The (110) face of cubic VRhSb (F-43m) (d_slab = 4.2 Å) was studied in DFT-PBEsol, where its EA equals 4.48 eV. The (010) face of monoclinic Cu2CdGeSeTe3 (Cm) (d_slab = 8.5 Å) was studied in DFT-HSE06, where its EA equals 4.02 eV. The (10-10) face of rhombohedral ZnPbF6 (R-3) (d_slab = 4.6 Å) was studied in DFT-r2SCAN, where its EA equals 8.23 eV. Within TASK, a sheet of Th2S2SeH2 (R-3m) (3 layers) is found to have an EA of 4.03 eV. Within DFT-r2SCAN, a 2D sheet of trigonal PtSSe (P-3m1) (layer count 1) (remark: doubtful) is found to have an EA of 4.86 eV. Within DFT (LDA), the (010) face of monoclinic Mg2CdZnS4 (Cm) (d_slab = 4.0 Å) is found to have an EA of 3.64 eV. Within TASK, a 2D sheet of monoclinic gallium(III) selenide (C2/m) (layer count 1) is found to have an EA of 3.26 eV. Within r²SCAN+rVV10, the (001) face of tetragonal Na4UO5 (I4/m) (d_slab = 9.2 Å) is found to have an EA of 2.15 eV. Within DFT-HSE06, the (110) face of cubic Rb2OsF6 (Fm-3m) (d_slab = 12.2 Å) is found to have an EA of 3.85 eV. Within DFT-r2SCAN, the (001) face of orthorhombic LiCaAs (Pnma) (d_slab = 7.8 Å) is found to have an EA of 1.68 eV. Within EV93, the (11-20) surface of Al4PAsSb2 (P3m1) (4.1 Å film) is found to have an EA of 3.29 eV. The (11-20) face of trigonal SrBeSbH (P3m1) (d_slab = 12.6 Å) was studied in r²SCAN+D3(BJ)-ATM, where its EA equals 2.99 eV. Within DFT-r2SCAN, the (111) face of antifluorite dimagnesium carbide (d_slab = 15.7 Å) is found to have an EA of 1.92 eV. Within r²SCAN+D3(BJ)-ATM, the (001) face of orthorhombic TlTaSe3 (Pnma) (d_slab = 14.7 Å) is found to have an EA of 4.76 eV. The (100) surface of SrLaGaO4 (I4mm) (9.6 Å film) was studied in GAM, where its EA equals 1.83 eV. The (110) surface of Pb4SnTe5 (I4/mmm) (9.6 Å film) was studied in r²SCAN+rVV10, where its EA equals 3.67 eV. Within HSEsol+SOC, the (101) face of tetragonal LaZnPO (P4/nmm) (d_slab = 7.3 Å) is found to have an EA of 1.39 eV. The (001) surface of ZnWO4 (P21/c) (7.7 Å film) was studied in DFT-PBEsol, where its EA equals 5.01 eV. The (11-20) face of rhombohedral AgF2H (R-3m) (d_slab = 3.7 Å) was studied in HSE06@PBE, where its EA equals 3.51 eV. Within DFT-PBEsol, the (10-10) face of trigonal SrCa2O3 (P-3m1) (d_slab = 12.0 Å) is found to have an EA of 2.33 eV. Within DFT (LDA), the (11-20) face of hexagonal CaCuAs (P-6m2) (d_slab = 4.1 Å) is found to have an EA of 3.43 eV. The (100) face of triclinic Ca2CrN3 (P-1) (d_slab = 14.1 Å) was studied in revTPSS, where its EA equals 1.62 eV. Within HSE06@PBE, a 2D sheet of CdCl2-type cadmium bromide (R-3m) (5 layers thick) is found to have an EA of 3.97 eV. A film with its surfaces parallel to the (11-20) planes of RbBS2 (film thickness ~8 Å) was studied in DFT-PBEsol, where its EA equals 1.39 eV.